Simulation summary

Task: estimate the r2SCAN+rVV10 result for CaICl (calcium chloride iodide) (#12).
Answer: stiffness matrix element C44 11.8 GPa, stiffness matrix element C55 5.0 GPa, stiffness matrix element C66 9.5 GPa, stiffness matrix element C15 2.0 GPa, stiffness matrix element C25 -0.1 GPa and stiffness matrix element C35 -7.6 GPa

Q: What does r2SCAN shifted to the HSE06 gap+SOC give for Na2YBiS4 (P2/m)?
A: The index of refraction at 589 nm almost perpendicular to the ab-plane is 2.68, the principal refractive index at 589 nm (6° from a) is 3.01 and the refractive index along the b axis at 589 nm is 3.02.

Task: estimate the r2SCAN+SOC result for Ba4PSe2Br (#10).
Answer: r2SCAN band gap with spin-orbit coupling 0.76 eV

Q: What does r2SCAN meta-GGA give for Nb3N (Pnma)?
A: The occupation n_4d per Nb atom is 4.0, the occupied Nb 4d band center relative to the Fermi level is -2.21 eV, the occupation n_2p per N atom is 4.0 and the occupied N 2p band center relative to the Fermi level is -5.91 eV.